DFT results

Calculations on C6H2Cl2Te4 (space group P21/c) with rVV10 yield a calculated Eg of 0.0 eV. Calculations on FeMoTi6 (space group I4/mmm) (uniaxial [001] strain of +2.25%) with DFT (r2SCAN) yield a calculated Eg of 0.0 eV. Calculations on CHN (space group I4mm) (at 2 GPa) with HSE06+D3 yield a calculated Eg of 8.0 eV. Calculations on BiPbPO6 (space group P312) with CAM-B3LYP yield a calculated Eg of 4.7 eV. Calculations on SbTe2 (space group C2/m) (using the AsTe2 cell parameters) with hybrid DFT (HSE06) yield a calculated Eg of 0.0 eV. With DFT (PBEsol), we obtain for GaFeU (space group P-62m) (uniaxial [0001] strain of +0.8%) a calculated Eg of 0.0 eV. Calculations on ordered Si0.125Ge0.875 (space group P-4m2) with GFN1-xTB (tight binding) (remark: doubtful: the gap is so narrow that the bands may be crossed or inverted) yield a calculated Eg of 0.1 eV. With vdW-DF, we obtain for Ga2Sr3S6 (space group I4/mmm) a calculated Eg of 0.0 eV. Calculations on LaTa2Ge2 (space group I4/mmm) with vdW-DF-cx yield a calculated Eg of 0.0 eV. Calculations on GaSCl (space group Amm2) (+0.75% (001) biaxial strain) with rev-vdW-DF2 yield a calculated Eg of 2.2 eV. With HISS, we obtain for USiS (space group P4/nmm) (+2.4% (001) biaxial strain) a calculated Eg of 0.0 eV. With HSEsol, we obtain for silver aluminum selenide (space group P-4m2) (+3% (001) biaxial strain) a calculated Eg of 1.5 eV. Experimentally, unstrained AgAlSe2 (chalcopyrite, I-42d) has a band gap of 2.55 eV. Calculations on ordered AlCl0.5Br2.5 (space group Pm) with GW (G0W0 from r2SCAN) (remark: doubtful: differences from other cells or methods may come from unequal k-meshes, smearings or other settings) yield a calculated Eg of 6.8 eV. Calculations on NbAlSc2O7 (space group C2/m) (C2/m atomic arrangement with 0% mixed pairs) with hybrid DFT (HSE06) yield a calculated Eg of 3.1 eV. Calculations on ordered Mo0.5W0.5Co2Ni (space group Cmmm) ((010) in-plane biaxial strain of +2.4%, no out-of-plane cell relaxation) with hybrid DFT (HSE06) yield a calculated Eg of 0.0 eV. With hybrid DFT (HSE06), we obtain for Ga4Cu2VZr (space group P4mm) (uniaxial [100] strain of -1.5%) a calculated Eg of 0.0 eV. With hybrid DFT (HSE06), we obtain for Pd2TeSeS2 (space group P1) (P1 order with 67% unlike pairs) a calculated Eg of 1.1 eV. Calculations on Bi2ZnS4 (space group P-3m1) with rev-vdW-DF2 (remark: doubtful: the gap is so narrow that the bands may be crossed or inverted) yield a calculated Eg of 0.1 eV. With AM05+SOC, we obtain for CsMnF6 (space group R-3m) a calculated Eg of 0.0 eV. Calculations on PbInSb (space group P63mc) (+1.5% (0001) biaxial strain) with r2SCAN+rVV10 yield a calculated Eg of 0.0 eV. Calculations on VCu7 (space group Fm-3m) with vdW-DF2 yield a calculated Eg of 0.0 eV. Calculations on CoPd5 (space group Cmmm) (spins up-up-down) with DFT-LDA yield a calculated Eg of 0.0 eV. Calculations on iridium tetrafluoride (space group Fdd2) (-0.5% (100) biaxial strain) with DFT (r2SCAN) yield a calculated Eg of 0.3 eV. With HSE06+D3, we obtain for Sr2TeI2 (space group R-3m) a calculated Eg of 3.6 eV. With evGW0@r2SCAN, we obtain for VSc2AsO8 (space group Amm2) a calculated Eg of 6.3 eV. With B1WC, we obtain for ordered Sr0.8Ba0.2O (space group I4/m) a calculated Eg of 3.8 eV. Calculations on chrome carbide (space group Cmcm) with DFT (PBEsol) yield a calculated Eg of 0.0 eV. In experiments on Cr3C2 (Pnma), the band gap is 0 eV (metallic, no gap). Calculations on SnGaYSi (space group P4/mmm) (+3% (110) biaxial strain) with r2SCAN+D3(BJ)-ATM yield a calculated Eg of 0.0 eV. Calculations on BaEr2MnO5 (space group Immm) with hybrid DFT (HSE06) yield a calculated Eg of 0.0 eV. With DFT (r2SCAN), we obtain for BiBa4I5 (space group Immm) (sheared by +1.12% between the [010] and [001] axes) a calculated Eg of 1.6 eV. With HSE03, we obtain for Al2ZrN (space group Cmmm) a calculated Eg of 0.0 eV. Calculations on NbTlF8 (space group Amm2) with DD-r2SCANH yield a calculated Eg of 5.5 eV.